Computed values

According to r2SCAN, a (105)-oriented surface of Ti3Mo5Rh2 [P4/mmm] has a work function of 4.5 eV.

According to Boltzmann equation in r2SCAN, with Cu's mass set to 27, 3R-CuAlO2 (temperature: 300, mass of: Cu, mass: 27.0) has a coherence fraction κC/(κP + κC) at room temperature from r2SCAN BTE calculations with one element's mass modified of 0.31 %, a four-phonon scattering fraction for heat-carrying modes at room temperature from the Boltzmann transport equation with r2SCAN and an altered atomic mass for one element of 8.5 %, a phonon mean free path at 50% cumulative lattice thermal conductivity at room temperature (BTE, r2SCAN, one element's mass changed) of 60.6 nm, a κph,a (300 K, r2SCAN BTE, modified mass for one atomic species) of 58.83 W/(m·K), a κl,b (300 K, BTE, r2SCAN, mass substitution on one element) of 58.83 W/(m·K) and a r²SCAN Boltzmann transport lattice thermal conductivity κ_lat along c at room temperature with an artificial mass for one element of 82.93 W/(m·K).

According to G0W0 from r2SCAN, BiGeTe2 [R-3m] has a hot-electron lifetime at 2 eV (G0W0) of 4.7 fs, a G0W0 electron inelastic mean free path at 2 eV of 4.6 nm, a G0W0 electron inelastic mean free path at 5 eV of 2.1 nm, a hot-hole lifetime at 2 eV (G0W0) of 15.3 fs and an inelastic mean free path (IMFP) of 2 eV holes from G₀W₀ of 13.1 nm.

At the Meep, on r2SCAN level, PtGaSi [Cmce] shows a wire-grid polarizer extinction ratio at 365 nm of 33.8 dB and a WGP transmittance at 365 nm of 64 %.

According to r2SCAN, Ni3B [R-3c] has a ρ_calc of 7.92 g/cm3, an E_hull (compound itself excluded from the hull) of 177 meV atom⁻¹, an energy of cohesion of 5.10 eV per atom and a D(EF) of 0.38 per eV per atom. As measured, Ni3B (Pnma) has a density of 8.19 g/cm³ (X-ray).

According to r2SCAN, FeO [C2/m] has a ρ_calc of 5.37 g/cm3, an E_hull (compound itself excluded from the hull) of 183 meV atom⁻¹ and an energy of cohesion of 5.00 eV per atom. Measurements on FeO (Fm-3m) find a cohesive energy of 932 kJ/mol (heats of formation). Measurements on FeO (cubic, Fm-3m) find a density of 5700 kg/m³, or 5.7 g/cm³ (298 K).

At the r2SCAN+U level, a (10-11)-oriented surface of FeAu2RhO4 [R-3m] shows a surface energy σ of 1.1 J/m2.

According to r2SCAN+rVV10, BiHgSe [P-3m1] has an average volume per atom of 32 Å³/atom.